* ferroelectric Pca2_1 Hf₀.₅Zr₀.₅O₂(111) film sandwiched between Ru(0001) electrodes under short-circuit conditions, 6 cation planes thick, ordered alloy, hcp Ru strained to fit the film, abrupt single-domain model, polarization counted from cubic fluorite, with Ta in place of the metal of the electrode's first plane at its top interface: LDA on r2SCAN+rVV10 geometries (remark: not checked against measurements; an electrode reconstructed; such voltages were far off in lab checks, mostly with the wrong sign) built-in potential at zero displacement field (top minus bottom electron barrier) -0.56 V
* ferroelectric o-phase (Pca21) HfO₂ (001) layer between two grounded Ti-terminated TiN (111) contacts, 8 cation planes thick, rock-salt TiN strained to fit the film, abrupt single-domain model, polarization counted from cubic fluorite, with 1/2 O removed and 1/2 N added for each outermost cation at its top interface: r2SCAN+rVV10 (remark: not checked against measurements; a band edge is near the Fermi level in r2SCAN+rVV10, so carriers may spill into the film; electrons in the film probably pin an interface's barrier; such voltages were far off in lab checks, mostly with the wrong sign) built-in potential at zero displacement field (top minus bottom electron barrier) -0.29 V
* a shorted capacitor of polar (Pca21) Hf0.5Zr0.5O2 (001) between Ti-ended TiN(111) electrodes, 8 cation planes thick, ordered alloy, rock-salt TiN strained to fit the film, single domain, polarization counted from cubic fluorite, with Al in place of all the outermost cations and 1/2 O removed for each outermost cation at its top interface: LDA on r2SCAN+rVV10 geometries (remark: not checked against measurements; an interface reacted; such voltages were far off in lab checks, mostly with the wrong sign) built-in potential at zero displacement field (top minus bottom electron barrier) 0.46 V
* a shorted capacitor of tetragonal (P4mm) PbZr0.5Ti0.5O3 (001) between Ir(001) electrodes, 16 cation planes thick, ending in (Zr,Ti)O2 below and PbO above, ordered alloy, fcc Ir strained to fit the film, abrupt single-domain model: LDA on r2SCAN+rVV10 geometries (remark: not checked against measurements; a band edge is near the Fermi level in r2SCAN+rVV10, so carriers may spill into the film; such voltages were far off in lab checks, mostly with the wrong sign) built-in potential at zero displacement field (top minus bottom electron barrier) 0.72 V
* ferroelectric Pca2_1 Hf₀.₅Zr₀.₅O₂(001) film sandwiched between Mo(110) electrodes under short-circuit conditions, 8 cation planes thick, ordered alloy, bcc Mo strained to fit the film, single domain, polarization counted from cubic fluorite, with Si in place of all the outermost cations at its top interface: r2SCAN+rVV10 (remark: not checked against measurements; an interface reacted; such voltages were far off in lab checks, mostly with the wrong sign) built-in potential at zero displacement field (top minus bottom electron barrier) -0.16 V
* a shorted capacitor of wurtzite Al0.67Sc0.33N (0001) between Ti-ended TiN(111) electrodes, 8 cation planes thick, ordered alloy with zigzag chains of the rarer cation, rock-salt TiN strained to fit the film, single domain, with Al in place of the metal of the electrode's first plane at its top interface: PBEsol on r2SCAN+rVV10 geometries (remark: not checked against measurements; the electrode is strained by up to 5.6%; an interface reacted; such voltages were far off in lab checks, mostly with the wrong sign) built-in potential at zero displacement field (top minus bottom electron barrier) -0.12 V
* a shorted capacitor of polar (Pca21) Hf0.5Zr0.5O2 (001) between O-ended RuO2(100) electrodes, 8 cation planes thick, ordered alloy, rutile RuO2 strained to fit the film, abrupt single-domain model, polarization counted from cubic fluorite, with 1/2 O added and 1/2 H added for each outermost cation at its top interface: LDA on r2SCAN+rVV10 geometries (remark: not checked against measurements; sensitive to spin; such voltages were far off in lab checks, mostly with the wrong sign) built-in potential at zero displacement field (top minus bottom electron barrier) 1.05 V
* T-phase (P4mm) PbZr₀.₅Ti₀.₅O₃ (001) layer between two grounded Cu (001) contacts, 16 cation planes thick, ending in (Zr,Ti)O2 below and PbO above, ordered alloy, fcc Cu strained to fit the film, single domain: RPBE on r2SCAN+rVV10 geometries (remark: not checked against measurements; an interface reacted; a band edge may be pinned at the Fermi level; such voltages were far off in lab checks, mostly with the wrong sign) built-in potential at zero displacement field (top minus bottom electron barrier) 0.10 V
* a shorted capacitor of wurtzite Al0.67Sc0.33N (0001) on Pt(111) and under W-ended WN(0001), 8 cation planes thick, ordered alloy with zigzag chains of the rarer cation, fcc Pt and NiAs-type WN strained to fit the film, abrupt single-domain model: RPBE on r2SCAN+rVV10 geometries (remark: not checked against measurements; such voltages were far off in lab checks, mostly with the wrong sign) built-in potential at zero displacement field (top minus bottom electron barrier) -0.79 V
* polar Pca2_1 Hf₀.₅Zr₀.₅O₂(001) slab between two RuAl(110) electrodes held at the same potential, 8 cation planes thick, ordered alloy, CsCl-type RuAl strained to fit the film, abrupt single-domain model, polarization counted from cubic fluorite, with 1/2 O removed and 1/2 F added for each outermost cation at its top interface: TASK on r2SCAN+rVV10 geometries (remark: not checked against measurements; such voltages were far off in lab checks, mostly with the wrong sign) built-in potential at zero displacement field (top minus bottom electron barrier) 0.17 V
* (0001)-oriented wurtzite Al₀.₆₇Sc₀.₃₃N between shorted (111)-oriented platinum electrodes, 8 cation planes thick, ordered alloy with zigzag chains of the rarer cation, fcc Pt strained to fit the film, single domain, with In in place of all the outermost cations at its top interface: r2SCAN+rVV10 (remark: not checked against measurements; a band edge is near the Fermi level in r2SCAN+rVV10, so carriers may spill into the film; an interface reacted; such voltages were far off in lab checks, mostly with the wrong sign) built-in potential at zero displacement field (top minus bottom electron barrier) 0.88 V
* a shorted capacitor of polar (Pca21) HfO2 (001) between W(110) electrodes, 8 cation planes thick, bcc W strained to fit the film, abrupt single-domain model, polarization counted from cubic fluorite, with 1 O removed for each outermost cation at its top interface: PBEsol on r2SCAN+rVV10 geometries (remark: not checked against measurements; such voltages were far off in lab checks, mostly with the wrong sign) built-in potential at zero displacement field (top minus bottom electron barrier) -0.72 V